DFT results

| Formula | Functional | Remark | Result |
|---|---|---|---|
| gas-phase negative-ion formation process AlH + e⁻ → H⁻ + Al | ωB97M-V//ωB97X-D3(BJ) | not checked against measurements | thermochemical threshold E_th(0 K) 2.35 eV |
| gas-phase dissociation SiH(NEt2)⁻ → SiH + NEt2⁻ | ωB97M-V//ωB97X-D3(BJ) | not checked against measurements; more diffuse functions might bind the anion more | energy of dissociation at 0 K 3.39 eV |